DFT results

Task: estimate the HSE06 result for SnC2N4 (Pn-3m).
Answer: calculated band gap Eg 5.18 eV